First-principles data

Within DFT (LDA), Na5NiSC2 [P4/mmm] (on the lattice of Na5NiSO2) is found to have a net spin moment of 0.11 μ_B/atom.

Within DFT-PBEsol, tetragonal Mn-Fe-Pd compound MnFePd [I4mm, No. 107] (lattice parameters set to MnFeNi values) is found to have a net spin moment of 0.00 μ_B/atom.

Co7Ge2Si2 [P3m1] (+2% biaxial strain in the (10-10) plane, other dimensions held) was studied in DFT (LDA), where its net spin moment equals 0.12 μ_B/atom.

hexagonal Ti-Zn compound TiZn2 [P6_3/mmc, No. 194] was studied in DFT-PBE (remark: doubtful), where its net spin moment equals 0.41 μ_B/atom.

NiO [Fm-3m] was studied in DFT-PBE (remark: not the ground state), where its net spin moment equals 0.89 μ_B/atom.

orthorhombic MgCoO2 (magnesium cobalt oxide) [Pmn2_1, No. 31] was studied in r²SCAN+rVV10 (remark: not the ground state), where its net spin moment equals 0.75 μ_B/atom.

orthorhombic Ba3VF10 (barium vanadium fluoride) [Cmcm, No. 63] was studied in PBE+U, where its net spin moment equals 0.07 μ_B/atom.

orthorhombic Fe-Ir-Pd-Ni compound FeIrPdNi [Pmmm, No. 47] was studied in DFT-PBE, where its net spin moment equals 1.21 μ_B/atom.

L12 PtNi3 was studied in DFT-r2SCAN, where its net spin moment equals 0.68 μ_B/atom. Measurements on it find a saturation moment per atom of 0.415 μB (Cu3Au type, 0 K, ordered state).

Within DFT-PBE, zircon-type GdVO4 (-2% biaxial strain parallel to (110)) is found to have a net spin moment of 1.17 μ_B/atom.

Within DFT (LDA), orthorhombic Fe-Co-Ni compound FeCoNi2 [Pmm2, No. 25] (-1% uniaxial strain parallel to [001]) is found to have a net spin moment of 1.34 μ_B/atom.

trigonal Ba5Ni2V3O14 (barium nickel vanadium oxide) [P-3m1, No. 164] was studied in DFT-r2SCAN, where its net spin moment equals 0.21 μ_B/atom.

Within PW91, orthorhombic TaMnH (tantalum manganese hydride) [Amm2, No. 38] is found to have a net spin moment of 0.45 μ_B/atom.

Within rev-vdW-DF2, trigonal VWSSe3 [P3m1, No. 156] is found to have a net spin moment of 0.13 μ_B/atom.

orthorhombic Sr2Mn2O5 (strontium manganese oxide) [Pbam, No. 55] (-1.5% biaxial strain parallel to (010)) was studied in DFT-PBEsol (remark: not the ground state), where its net spin moment equals 0.89 μ_B/atom.

HfCoNiSi2 [I-4m2] (+1.5% biaxial strain in the (100) plane, other dimensions held) was studied in DFT-PBEsol, where its net spin moment equals 0.11 μ_B/atom.

Within DFT-r2SCAN, Fe2P-type MnFeP is found to have a net spin moment of 1.51 μ_B/atom.

Within DFT-PBEsol, orthorhombic SbVCl4I4 [Pmmm, No. 47] is found to have a net spin moment of 0.08 μ_B/atom.

monoclinic CdMnPI [Cm, No. 8] was studied in DFT (LDA), where its net spin moment equals 0.00 μ_B/atom.

HfNbVWO8 [Pmmm] was studied in DFT-HSE06, where its net spin moment equals 0.27 μ_B/atom.

Within PBE+U, monoclinic CsW2CrO7 (cesium tungsten chromium oxide) [P2_1, No. 4] is found to have a net spin moment of 0.46 μ_B/atom.

tetragonal Mn-Al compound Mn3Al [I4/mmm, No. 139] (lattice parameters set to Mn3Ga values) was studied in DFT-PBEsol, where its net spin moment equals 0.38 μ_B/atom.

orthorhombic Co-Pd-Ni compound CoPd2Ni [Pmm2, No. 25] was studied in DFT-PBE, where its net spin moment equals 0.81 μ_B/atom.

Within DFT-PBEsol, hcp Co [P6_3/mmc, No. 194] (+0.8% biaxial strain parallel to (0001)) is found to have a net spin moment of 1.59 μ_B/atom. In the lab, unstrained Co (hcp, P63/mmc) shows a saturation moment per atom of 1.715 μB (0 K).

Within WC, orthorhombic Mn-Pt-Ni compound Mn2PtNi5 [Pmmm, No. 47] (-1% uniaxial strain parallel to [100]) is found to have a net spin moment of 1.10 μ_B/atom.

trigonal CrFeAs2 (chromium iron arsenide) [P-3m1, No. 164] was studied in DFT-PBE, where its net spin moment equals 0.63 μ_B/atom.

Mo2V2S5Se3 [P3m1] (+1.6% uniaxial strain along [1-100], other dimensions held) was studied in PBE+D3(BJ), where its net spin moment equals 0.14 μ_B/atom.

tetragonal Ba2RuNbO6 (barium ruthenium niobium oxide) [P4/mmm, No. 123] was studied in r²SCAN+rVV10, where its net spin moment equals 0.12 μ_B/atom.

tetragonal Mn-Fe-Pt-Ni compound Mn2Fe2PtNi5 [P4mm, No. 99] was studied in r²SCAN+rVV10, where its net spin moment equals 1.75 μ_B/atom.

Within DFT-r2SCAN, NbMnB2 [Amm2] is found to have a net spin moment of 0.57 μ_B/atom.

Within BLYP, awaruite (Ni3Fe) is found to have a net spin moment of 1.21 μ_B/atom. In the lab, it shows a saturation moment per atom of 1.22 μB (single crystal, 300 K, atomically ordered, volume magnetization).

tetragonal Mn6AuInC2 (manganese gold indium carbide) [P4/mmm, No. 123] was studied in DFT-PBE, where its net spin moment equals 1.44 μ_B/atom.